LAK on r2SCAN geometries run on amorphous In-Ga-Zn oxide (In:Ga:Zn = 2:3:1), O atom (bonded to 3 In and 1 Ga; 2.66 Å from the defect) at an O vacancy with one H 4.2 Å away (charge -1; as H on metal; the missing O was bonded to 2 In and 2 Ga; the metals nearest to the vacant site are In at 1.6 Å, Zn at 1.8 Å, Ga at 1.9 Å, Ga at 3.1 Å and Ga at 3.6 Å) (remark: such values missed their lab check; a learned potential made the glass; it may ionize in a larger cell; metals trap two of the electrons, and in HSE06 such forms are almost never as stable as charge +1) finished: ¹⁷O QCC (C_Q) = -1.28 MHz
GGA-PBEsol run on a-InGaZnO₄ terminated by OH at an areal density of 6.9 nm⁻², band of the rock of CH3 bonded to C (the 2nd highest in wavenumber of 3 such; one mode per cell) at the reacting site after the step O-AlMe(OiPr)* + H2O → O-Al(OH)(OiPr)* + CH4 (earlier: AlMe2(OiPr) monomer binds at O-H and loses Me as CH4), 1.2 nm² supercell (remark: not checked against measurements; one small patch, and a learned potential made the glass; the product may have lower forms) finished: IR band intensity per simulation cell (electric field along the surface normal) = 27 km/mol
RPBE//r2SCAN+rVV10 run on uncovered Cu(111) surface, reaction Et* + H* → C2H6 (ligand's removal by adsorbed hydrogen; following C2H6 → Et* + H*), surface cell area 0.88 nm² (remark: not checked against measurements) finished: ΔE‡ = 0.43 eV, ΔE‡_rev (adsorbed products) = 1.79 eV
rev-vdW-DF2 run on MoCl₅(ads) on clean Pt(111), adsorbed without dissociation, 0.94/nm² (remark: the same calculation in r2SCAN+rVV10 missed its lab check) finished: E_slab+ads − E_slab − E_ads,free = -2.66 eV
transition-state theory on HSE06-D3(BJ)//r2SCAN+rVV10 run on SiO₂(101) (α-cristobalite, 4.9 single silanols/nm²), reaction O-Si(NMe2)3* + H2O → O-Si(NMe2)2(OH)* + HNMe2 (co-reactant's ligand exchange; following O-H* + Si(NMe2)4 → O-Si(NMe2)3* + HNMe2; the grafted Si is bonded to one O of the surface), 1.63 nm² surface cell (remark: r2SCAN+rVV10 missed its lab check on barriers) finished: log10(k/s⁻¹) from the adsorbed state at 300 °C = 0.3, log10(k/s⁻¹) from the adsorbed state at 400 °C = 2.0
r2SCAN+rVV10 run on short-circuited Al(111)/wurtzite AlN(0001)/Al(111) capacitor, 12 cation planes thick, fcc Al strained to fit the film, abrupt single-domain model, at the interface that the polarization points away from (remark: not checked against measurements; an electrode reconstructed) finished: surface density of contacts between the film's N and the electrode's Al = 12.0 per nm², shortest distance from a film nitrogen atom to an electrode aluminum atom = 1.91 Å, average contact length d_avg from nitrogen in the film to aluminum in the electrode = 1.93 Å, Al–Al contact density across the film/electrode interface = 3.4 per nm², minimum Al–Al contact distance across the film/electrode interface = 2.90 Å, mean interfacial contact distance d(Al–Al) between film and electrode = 2.90 Å
HISS run on O vacancy filled by one H in amorphous Al-Sn-Zn oxide, Al:Sn:Zn atomic ratio 1:2:4, site average (remark: a learned potential made the glass; not checked against measurements; leaves out levels buried in the valence band, so may be too shallow; some of its traps are shallow in r2SCAN, and may ionise in a larger cell) finished: occupied KS defect level relative to the CBM, charge state -1 = -1.56 eV
r2SCAN+rVV10//rev-vdW-DF2 run on reaction Ir(C2H4)2(Cp)* → Ir(cyclo[CCHCHCHCH])(C2H4)2* + H* on Ir(111) precovered with 1.9 (Cp) per nm², 1.61 nm² surface supercell (remark: the same calculation in rev-vdW-DF2 missed its lab check on clean surfaces' barriers; the layer has a lower arrangement that the search missed; the barrier may be too high, as the path starts above the reactants' lowest state; any barrier to entering the layer is left out) finished: transition-state energy relative to the gas-phase reactant = -0.87 eV
r2SCAN+rVV10 run on bare GaAs(110), surface Ga atom (bonded to 3 As, and to N of the adsorbate; 0.2 Å below the adsorbate-free surface's top heavy atom) beside intact adsorbed SiMe2(NMe2)2, coverage 0.74 per nm² finished: smallest bond length d(Ga–As) = 2.44 Å, largest bond length d(Ga–As) = 2.54 Å, surface–adsorbate Ga–N bond length = 2.16 Å
r2SCAN ΔSCF on HSE06 geometries run on Hf₀.₅Zr₀.₅O₂/SiO₂/Si(001), O atom (bonded to 1 Hf at 2.01 Å and 2 Zr at 2.18 to 2.20 Å; 2.7 Å from the defect's centre; 1.9 Å into the amorphous Hf0.5Zr0.5O2 from the SiO2/Hf0.5Zr0.5O2 interface nearest the channel's lower face) at an O vacancy (charge 0; 2.8 Å into the amorphous Hf0.5Zr0.5O2 from the SiO2/Hf0.5Zr0.5O2 interface nearest the channel's lower face) in a stack (remark: atoms' shifts narrowly missed their lab check; one small model of the interface; a final state kept from drawing electrons into an empty level) finished: O 1s binding energy shift with respect to the same atom without the defect = -0.05 eV
ωB97M-V/SMD//B3LYP-D4 run on the aqueous cleavage of the Si-O bond of Si(OH)3-OGa(OH)2(H2O) (a cluster model of a silicate of Ga) by HF with H3O⁺, 3 further explicit waters, etchant at 1 mol/L, its parts already together, associative path (remark: this method missed its lab check; the change with temperature is unreliable; the metal has fewer neighbors than in many solids, so may react far more easily than its film; the metal may hold too few waters; forms with a further bridge, which can be much lower, were left out) finished: base-10 logarithm of the per-bond Eyring rate in s⁻¹ at 80 °C and a pre-associated etchant concentration of 1 mol L⁻¹ = 4.4
HSE run on α-Al₂O₃ (R3̄c, rhombohedral), calcium incorporated on the aluminum sublattice next to zirconium incorporated on the aluminum sublattice, charge +2, spin 1, about C1 symmetry, nucleus: Zr with 6 O at 2.00 to 2.10 Å, part of the defect, 5.35 Å from the atom with the most spin (remark: the isotropic part is numerically unsure by about 3 MHz; the isotropic part lacks core polarization) finished: zirconium-91 principal hyperfine coupling (smallest in magnitude) = 0.07 MHz, A(⁹¹Zr) principal value (middle in magnitude) = 0.19 MHz, largest-magnitude principal value of the ⁹¹Zr hyperfine tensor = 0.23 MHz